NH3* dissociation into NH2* + H* on the Mo(110) surface at an acac coverage of 1.7 nm⁻², 1.75 nm² cell, acac: acetylacetonate
functional: harmonic transition-state theory on r2SCAN+rVV10//rev-vdW-DF2
remark: the same calculation in rev-vdW-DF2 missed its lab check on clean surfaces' barriers; the search may have missed a lower arrangement of the layer; any barrier to entering the layer is left out
log10(reaction probability per collision from the gas) at 300 °C, site blocking by the layer ignored: -0.1

Ta4N5 [I4/m], added In atom, having taken the site of one Ta, which it pushed off
functional: r2SCAN meta-GGA
Bader charge on In: 1.78 e
local magnetic moment on In: 0 μ_B
relaxation volume ΔV_rel: 12.6 Å³
minimum In-N distance: 2.18 Å

AlN:Mg,Zr (8.33 and 8.33 cat%, respectively), layered hexagonal structure with the layers fixed flat, clamped to the wurtzite phase's (0001) plane at -1% biaxial strain, one quasi-random Al40Mg4Zr4N48 cell
functional: r2SCAN meta-GGA
remark: not checked against measurements
lattice constant a: 3.146 Å
unit-cell dimension along the c axis: 4.573 Å

a-In–Ga–Zn–O with cation ratio In:Ga:Zn = 1:2:1, O atom (of those within 4 Å) whose 1s level changes most at interstitial H (charge -1)
functional: LAK ΔSCF on r2SCAN geometries
remark: not checked against measurements; a learned potential made the glass; without the cell's charged background, about 0.2 eV higher per unit of positive charge; most sites include a lasting rearrangement of the glass; most sites probably have a lower form
site-averaged O 1s CLS (31 sites, site BE minus mean O BE in the defect-free film): -0.24 eV
O 1s core-level shift (CLS) from the mean O 1s BE of the defect-free film, minimum across 31 sites: -0.88 eV
O 1s BE shift vs. the defect-free film's O mean (highest of 31 sites): 0.76 eV
chemical shift of the O 1s binding energy with respect to its average in the defect-free film, averaged over the 6 O atoms bound to 2 Ga and 1 Zn: -0.40 eV
chemical shift of the O 1s binding energy with respect to its average in the defect-free film, averaged over the 4 O atoms bound to 1 In and 2 Ga: -0.50 eV
mean O 1s binding energy of the 4 sites bound to 1 In, 2 Ga and 1 Zn minus that of all O atoms in the defect-free film: -0.01 eV

a regular As-As bond with added 2 F near the interface of Al2O3 on As-terminated GaAs(001), 1.0 Å into the GaAs from interface 1, the upper As-terminated (001) face of GaAs against Al2O3
functional: HSE06 hybrid DFT
remark: one site in one model; shallow levels aren't counted; the passivant doesn't stay bonded at the defect; the defect moves or rebonds away from this site
stable charge state across the GaAs band gap: -2 e

arsenic vacancy with H added, close to the interface between Al2O3 and In-terminated InAs(001), 2.0 Å into the InAs from interface 1, the upper cation-terminated (001) face of InAs against Al2O3
functional: r2SCAN meta-GGA
remark: one site in one model; a nearby site is lower; a lower state of another sort isn't counted; includes a wider rearrangement of the stack; the defect moves or rebonds away from this site; its depth differs with its charge; not checked against measurements
binding energy Eb referenced to an isolated H atom, positive for a bound state, with the defect charge unchanged at +1: 1.24 eV
E_bind(H) (relative to the isolated atom, εF at the VBM of InAs, positive if exothermic): 1.78 eV
Eb vs. free H atom (EF = Ev + Eg/2 in InAs, > 0 if bound): 1.78 eV
energy cost of removing the bound H as a free atom with EF at the conduction band edge of InAs: 1.78 eV

amorphous In-Ga oxide (In:Ga = 2:1), In atom (bonded to 5 O and 1 H; to 6 O without the defect; 2.21 Å from the defect) at an O vacancy holding one H (charge +1; as H on metal; the missing O was bonded to 2 In and 2 Ga; nearest metals Ga at 1.8 Å, In at 2.2 Å, Ga at 2.3 Å, In at 2.4 Å and Ga at 3.4 Å)
functional: r2SCAN meta-GGA
remark: not checked against measurements; a learned potential made the glass; the structure isn't a minimum in HSE06; without the cell's charged background, about 0.2 eV higher per unit of positive charge; with the core hole its sign may differ
In 1s BE shift (initial state only) vs. mean In BE of the defect-free film: 0.81 eV
ΔEB(In 1s, initial state) with respect to the same site in the defect-free cell: 0.36 eV

Al4Sb3As [P-43m], Co interstitial, an ordered alloy
functional: r2SCAN+rVV10
remark: a lower state may be missing
number of unpaired spins in charge state +1: 2
number of unpaired spins in charge state 0: 3
μ_Co in the PAW sphere at defect charge state q = +1: 1.83 μ_B
μ_Co in the PAW sphere at defect charge state q = 0: 1.97 μ_B

amorphous InGaO_x (In/Ga = 1/1), O atom (neighbours Ga at 1.89 Å (which has 4 O), Ga at 1.93 Å (4 O), Ga at 1.94 Å (4 O); 2.34 Å from the defect) at an O vacancy (charge 0; the missing O was bonded to 2 In and 2 Ga; nearest metals In at 2.0 Å, Ga at 2.0 Å, Ga at 2.4 Å, In at 2.9 Å and In at 3.4 Å), 1 eV broadening, energy scale calibrated to ZnO's measured peak
functional: r2SCAN with half a core hole
remark: not checked against measurements; a learned potential made the glass
oxygen K-edge photoabsorption cross section at peak 1 of 3: 1.23 Mb
O K-edge XAS intensity at the top of peak 2 of 3 (as a cross section): 0.94 Mb
O K-edge XANES peak cross-section (peak 3 of 3): 0.58 Mb

a shorted capacitor of wurtzite Al0.67Sc0.33N (0001) between Ti-ended TiN(111) electrodes, 8 cation planes thick, ordered alloy with zigzag chains of the rarer cation, rock-salt TiN strained to fit the film, abrupt single-domain model, with Pt in place of the metal of the electrode's first plane at its top interface, polarized away from the top interface, planes counted from the interface that the polarization points away from
functional: r2SCAN+rVV10
remark: not checked against measurements; the electrode is strained by up to 5.6%; an electrode reconstructed
cation–anion polar displacement along the film normal in cation plane 7: 0.50 Å
cation–anion polar displacement along the film normal in cation plane 8: 0.53 Å

C [Fd-3m], B on C's site next to Si on C's site, charge +1, C3v symmetry, atom: the defect's B, with 3 C and 1 Si as neighbours
functional: HSE06 at r2SCAN's lattice
Einstein frequency along the stiffest axis (all other atoms fixed): 1031 cm^-1

P42/nmc tetragonal ZrO2 containing 6.25% germanium and 6.25% tin on the metal sites, stress-free, one quasi-random Zr28Ge2Sn2O64 cell
functional: r2SCAN+rVV10
remark: the cell is held, and may deform if free
mean Born effective charge on Ge atoms: 3.91 e
mean Born effective charge on Zr atoms: 5.40 e
mean Born effective charge on Sn atoms: 4.54 e
mean Born effective charge on O atoms: -2.63 e

Ta(NtBu)(NEt2)3 adsorbed on hydroxylated wurtzite ZnO(0001), with 5.6 bridging OH per nm², coverage 0.69 per nm², intact
functional: RPBE-D3//r2SCAN+rVV10
remark: not checked against measurements; partly dissociated, with a bond stretched by over 18%; the slab has an unscreened polarization field; a bond of the surface opens
electronic adsorption energy ΔE_ads, exothermic negative: -2.38 eV

(2×2) reconstruction of clean InAs(111)B, reaction HCl(g) → Cl* + H* (dissociative adsorption) at two atoms of one trimer (bare As and bare As), 1.92 nm² cell
functional: transition-state theory on r2SCAN+rVV10
remark: this method missed its lab check on barriers; a lower path may exist
log10 of the reaction rate per free site in s⁻¹ from the gas at 1 Torr and 400 °C: -4.2
log10 of the reaction rate per free site in s⁻¹ from the gas at 1 Torr and 550 °C: -2.8
log10 of the reaction rate per free site in s⁻¹ from the gas at 1 Torr and 700 °C: -1.8
log₁₀ of the first-order rate constant for reaction from the adsorbed state, in s⁻¹, at 400 °C: 2.9
log₁₀ of the first-order rate constant for reaction from the adsorbed state, in s⁻¹, at 550 °C: 4.6
log₁₀ of the first-order rate constant for reaction from the adsorbed state, in s⁻¹, at 700 °C: 5.8

α-cristobalite SiO2(101) slab with 4.9 single Si–OH groups per square nanometer of surface, reaction O-Al(OH)(OiPr)* + H2O → O-Al(OH)2* + iPrOH (co-reactant's ligand exchange; following O-H* + AlMe2(OiPr) → O-AlMe(OiPr)* + CH4 and then O-AlMe(OiPr)* + H2O → O-Al(OH)(OiPr)* + CH4; the grafted Al is bonded to one O and one OH of the surface), 1.63 nm² cell
functional: r2SCAN+rVV10
remark: this method missed its lab check on barriers
Ea (from the adsorbed state): 0.32 eV
TS energy relative to isolated reactants: -0.73 eV
ΔE‡_rev (adsorbed products → TS): 0.12 eV
effective activation barrier E_eff (maximum height of any state above any preceding state, desorption included): 1.22 eV

tantalum(IV) carbide [Fm-3m], Hf impurity, rich limits set by the pure elements or spontaneous vacancies, ignoring other compounds
functional: PBEsol on r2SCAN geometries
remark: the same calculation in r2SCAN missed its lab check
Ta-rich equilibrium activation enthalpy of diffusion via V_Ta, with its most stable site as the zero of energy: 8.99 eV
equilibrium activation energy Q for diffusion via Ta vacancies in the C-rich limit, measured from its lowest-energy site: 8.56 eV

aluminium nitride, Ni incorporated on the Al sublattice, charge +1, spin 1, about C3v symmetry, nucleus: Ni with 4 N at 1.89 to 1.93 Å, part of the defect and with the most spin
functional: DD-PBE0 on HSE06 geometries
remark: transition-metal guests' couplings missed their lab check; may be spin-contaminated; much of the isotropic part may be the PAW potential's error; the orbital term is left out, and may be large
A_iso(⁶¹Ni): 46.0 MHz

dissociation of adsorbed Al(CH3)2Cl into adsorbed Al(CH3)Cl and CH3 on mixed Al/Co-terminated CoAl(110) precovered with 14.3 aluminum atoms per nm², 0.91 nm² cell
functional: optB88-vdW//rev-vdW-DF2
remark: the same calculation in rev-vdW-DF2 missed its lab check on clean surfaces' barriers; the clean surface's value is doubtful
difference in gas-referenced transition-state energy between the covered and clean surfaces (covered − clean): -0.34 eV

Ge(111), with one H on each top Ge atom, after adsorbing 1.6 HF per nm², 1.25 nm² cell
functional: r2SCAN+rVV10
remark: a rebuilt layer, which a real surface needn't reach; from a provisional projection
mean H-F ICOHP for added hydrogen bonded to 1 F: -9.07 eV
average covalent bond order ICOBI between H and F for newly added H bonded to 1 F: 0.64

tantalum disilicide [P6222], P interstitial, most stable site, P next to 4 Si and 4 Ta
functional: r2SCAN meta-GGA
remark: rough, from a coarse k-mesh
relaxation volume ΔV_rel: 15.9 Å³

otherwise Cl-saturated Ge(001)(2×1), reaction I* + H* → HI(g) (recombinative desorption) at the two atoms of one dimer (Ge-I and Sn-H), 2.56 nm² cell
functional: RPBE//r2SCAN+rVV10
remark: not checked against measurements
ΔE_rxn (separated products): 0.88 eV
ΔE(ads. products), pre-desorption reaction energy: 0.69 eV
desorption energy of the gaseous product: 0.19 eV

CH4* → CH3* + H* on Ir(100)
functional: harmonic transition-state theory on RPBE//rev-vdW-DF2
remark: the reactant is unbound in this method, so this means little
decadic logarithm of the forward rate coefficient in s⁻¹ at 200 °C: 5.2
decadic logarithm of the forward rate coefficient in s⁻¹ at 300 °C: 6.1
decadic logarithm of the forward rate coefficient in s⁻¹ at 400 °C: 6.8

wurtzite ZnO with Al on 4.17% of the cation sites and compensating vacancies on 2.08% of the cation sites, stress-free, one quasi-random Zn45Al2O48 cell
functional: r2SCAN meta-GGA
remark: not checked against measurements
kt^2: 8.6 %

antipolar o-Hf0.5Zr0.5O2 (Pbca) with uncompensated V_O on 1.56% of O sites, clamped to the polar phase's (001) plane at +2% biaxial strain, in its own lowest orientation, one quasi-random Hf16Zr16O63 cell
functional: r2SCAN meta-GGA
remark: not checked against measurements
total energy difference with respect to the Pca2_1 ferroelectric film: -16.8 meV per formula unit

anatase TiO2 with 2 Zn for Ti and 4 Sb for Ti in 12 formula units, lowest arrangement found, stress-free, space group Cc, the ideal anatase cell's axes a ≤ b, single domain at 0 K and fixed strain
functional: r2SCAN+rVV10 with PBEsol's Born charges and ε∞
remark: this method missed its lab check
relative permittivity εr in the b direction from the D–E chord between ±1 MV/cm: 32.0
ΔPb at 1 MV/cm (stiffer polarity): 2.74 μC/cm2
volumetric capacitive energy density at 1 MV cm⁻¹ along b, for the field sign giving the smaller induced polarization: 1.36 J/cm³
b-axis polarisation at 1 MV/cm relative to zero field (softer sense): 2.76 μC/cm2
stored energy density U under an electric field of 1 MV/cm in the more polarizable sense along b: 1.37 J/cm³

amorphous GaZnO_x (Ga/Zn = 1/2), Zn atom (neighbours O at 1.88, 1.98 and 2.20 Å; H at 1.94 Å; nearest metal Zn at 2.59 Å; 1.68 Å from the defect) at an O vacancy holding one H (charge 0; as H on metal; the missing O was bonded to 1 Ga and 3 Zn; nearest metals Zn at 1.7 Å, Zn at 2.0 Å, Zn at 2.1 Å, Ga at 2.2 Å and Zn at 3.3 Å)
functional: LAK on r2SCAN geometries
remark: a learned potential made the glass; this form is never the stable one in HSE06
local s spin magnetization inside the PAW sphere: 0.025 electrons
np↑ − np↓ within the atomic PAW sphere: 0.032 electrons
local d spin magnetization in the PAW sphere: 0.018 electrons

the reaction N2H4* → 2 NH2* on Ru(10-15) precovered with 1.8 (Cp) per nm², 1.69 nm² cell
functional: RPBE//rev-vdW-DF2
remark: not checked against measurements
reaction energy with each species adsorbed separately: -2.59 eV

bare Ta(110), Cl atom (bonded to 3 Ta of the surface) of the adsorbed product of the step WCl5 → WCl4* + Cl*, coverage 0.81 per nm²
functional: RPBE ΔSCF on r2SCAN+rVV10 geometries
remark: not checked against measurements; the product may have lower forms
ΔBE(Cl 2p3/2) vs. Cl bonded to H in HCl(g) (adsorbate-free surface work function Φ added): -2.90 eV

hydrogenated a-SiC containing 42 atom % H (Si40C44H60 supercell), one CH4 molecule, at one cell's bottleneck, in a ring of 9 Si and 9 C atoms, centred 1.29 Å from the nearest atom of the undisturbed glass, closest contact H to H 1.69 Å
functional: transition-state theory on r2SCAN+rVV10
remark: not checked against measurements; the glass is a bond-switching model; uncertain by an order of magnitude or more; a real film may be far more permeable
common logarithm of that cell's permeation coefficient in mol/(m s Pa) for a dilute gas at 25 °C: -63.0
common logarithm of that cell's permeation coefficient in mol/(m s Pa) for a dilute gas at 200 °C: -45.5
common logarithm of that cell's permeation coefficient in mol/(m s Pa) for a dilute gas at 400 °C: -36.6

SiO2/strained-Si0.75Ge0.25(001) (in-plane lattice constant of Si), O atom (bonded to 1 H at 1.05 Å and 2 Si at 1.72 to 1.73 Å; bonded to the added H; 4.2 Å into the amorphous SiO2 from the interface) at interstitial H (charge +1; 4.8 Å into the amorphous SiO2 from the interface) in a stack
functional: HSE06 ΔSCF
remark: atoms' shifts narrowly missed their lab check; one small model of the interface; the alloy is an ordered stand-in
EB(O 1s, with defect) − EB(O 1s, same atom without defect): 3.15 eV

hafnium zirconate [Pc], Sb incorporated on the Hf sublattice, polar orthorhombic phase, Hf and Zr in alternate (001) planes, charge 0, spin 1/2, about C1 symmetry, nucleus: Zr with 7 O at 2.05 to 2.31 Å, 3.6 Å from the atom with the most spin
functional: PBEsol on HSE06 geometries
remark: this charge is never the stable one
e²qQ/h (⁹¹Zr): -21.8 MHz
Voronoi atomic spin population ρ: 0.009 electrons

zircon-type hafnium(IV) silicate, Si on the Hf site, net spin 0 μB at charge 0 and 1 μB at charge -1
functional: HISS
remark: from an extrapolated curve; such barriers missed their lab check, and real ones can be far lower
classical barrier to electron trapping by the defect in charge state 0, from configuration-coordinate curves: 0.00 eV